Computed values

crystal & space group & system & method & result \\
\hline
Sc$_{0.25}$V$_{0.75}$B$_2$ & P6/mmm & randomly substituted solid solution & r2SCAN & mixing enthalpy 2.6 meV/atom; regular-solution interaction parameter 0.042 eV per shared site; D$_{calc}$ 4.78 g cm⁻³; volume in excess of the Vegard's law prediction -0.7 % \\
Hf$_2$Si$_{0.75}$Ni$_{0.25}$ & I4/mcm & randomly substituted solid solution & r2SCAN & mixing enthalpy 34.5 meV/atom; regular-solution interaction parameter 0.552 eV per shared site; net spin magnetic moment per atom 0.00 μB/atom; D$_{calc}$ 11.81 g cm⁻³; volume in excess of the Vegard's law prediction 0.5 % \\